ωB97M-V/SMD//B3LYP-D4 run on second transition state in the aqueous oxidation of the Si-C bond of Si(OH)2F-CH3 (a cluster model of a low-k organosilicate) by peracetic acid, 3 further explicit waters, etchant at 1 mol/L, multistep oxidation; at this point: C-O forms, Si-C breaks and O-O breaks (remark: probably too high, as this functional overestimates saddles with a long O-O bond) finished: Wiberg bond index of the Si–C bond to the leaving group = 0.51, IAO partial charge of the central Si = 1.88 e, IAO partial charge of the leaving carbon atom = -0.76 e
ωB97M-V/SMD//B3LYP-D4 run on second transition state in the aqueous oxidation of the Si-C bond of Si(OH)2F-CH2SiH3 (a cluster model of SiC or SiCO) by H2O2 with F⁻, 3 further explicit waters, etchant at 1 mol/L, its parts already together, multistep oxidation; at this point: C-O forms, Si-C breaks, O-O breaks and H transfer (remark: probably too high, as this functional overestimates saddles with a long O-O bond) finished: Wiberg bond index of the Si–C bond to the leaving group = 0.45, IAO partial charge of the central Si = 1.87 e, IAO partial charge of the leaving carbon atom = -1.00 e
ωB97M-V/SMD//B3LYP-D4 run on TS2 of the HF-mediated Si-C bond breaking in aqueous Si(OH)₃-CH₃, a low-k organosilicate glass cluster, 1 further explicit water, etchant at 1 mol/L, associative path; at this point: Si-C breaks and H transfer finished: Wiberg bond index of the Si–C bond to the leaving group = 0.44, IAO partial charge of the central Si = 1.89 e, IAO partial charge of the leaving carbon atom = -0.97 e
ωB97M-V/SMD//B3LYP-D4 run on intermediate in the aqueous cleavage of the Si-C bond of SiF3-CH2CH2SiH3 (a cluster model of SiC or SiCO) by OH⁻, 3 further explicit waters, etchant at 1 mol/L, associative path; at this point: adduct finished: Wiberg bond index of the Si–C bond to the leaving group = 0.74, IAO partial charge of the central Si = 1.91 e, IAO partial charge of the leaving carbon atom = -0.73 e, Wiberg bond index of the newly formed Si–O bond = 0.68
ωB97M-V/SMD//B3LYP-D4 run on second transition state in the aqueous cleavage of the Si-C bond of SiF3-CH2SiH3 (a cluster model of SiC or SiCO) by two HF, 3 further explicit waters, etchant at 1 mol/L, its parts already together, associative path; at this point: Si-F forms, Si-C breaks and H transfer finished: Wiberg bond index of the Si–C bond to the leaving group = 0.51, IAO partial charge of the central Si = 2.03 e, IAO partial charge of the leaving carbon atom = -1.10 e, Wiberg bond order (WBO) of the forming silicon–fluorine bond = 0.04
ωB97M-V/SMD//B3LYP-D4 run on intermediate of the HF₂⁻ anion cleaving the Si-C linkage of Si(OH)₃-CH₃, an OSG low-k cluster model, in water, 6 further explicit waters, etchant at 1 mol/L, associative path; at this point: adduct finished: Wiberg bond index of the Si–C bond to the leaving group = 0.78, IAO partial charge of the central Si = 1.81 e, IAO partial charge of the leaving carbon atom = -0.92 e, Wiberg bond index of the newly formed Si–F bond = 0.46